DFT results

Fe2NiB3 (Cmcm) by DFT (PBEsol) → net magnetic moment 0.22 μB per atom